monoclinic HfO2, P substitutional on O, charge +2, spin 1/2, on the O site with 3 Hf at a mean 2.08 Å, about C1 symmetry, nucleus: Hf with 6 O at 2.04 to 2.20 Å and 1 P at 2.50 Å, 2.5 Å from the atom with the most spin; r2SCAN on HSE06 geometries (remark: this charge is never the stable one; the isotropic part lacks core polarization); ¹⁷⁷Hf isotropic hyperfine parameter a_iso 5.82 MHz; axial hyperfine constant b of hafnium-177 with A∥ = a + 2b 4.55 MHz